Simulation summary

## Nb3WS8 in R3m
r2SCAN+rVV10 results
average Bader volume of Nb: 12.4 Å^3
average Bader volume of W: 13.4 Å^3
average Bader volume of S: 22.5 Å^3

## Li2NpTiS4 in P2/m
r2SCAN shifted to the HSE06 gap results
computed absorption edge offset above E_g: 0.30 eV
photon energy at which the direct absorption coefficient reaches 10 μm⁻¹: 0.52 eV
optical absorption coefficient for vertical transitions at a wavelength of 589 nm: 5.9 per μm
ideal solar cell efficiency η (thickness L = 0.5 μm, direct absorption): 0.7 %

## SrRhNpO6 in P-31c
r2SCAN shifted to the HSE06 gap results
long-wavelength index of refraction: 2.40
high-frequency dielectric constant ε_∞: 5.75
index of refraction n for 589 nm light: 2.93
double refraction at long wavelengths: 0.481
birefringence at 589 nm: 1.069
photon energy at which the direct absorption coefficient reaches 1 μm⁻¹: 1.86 eV

## iron platinum bromide (FePtBr6) in C2/c
HSE06 results
largest absolute integrated magnetization in any Fe atomic sphere: 3.63 Bohr magnetons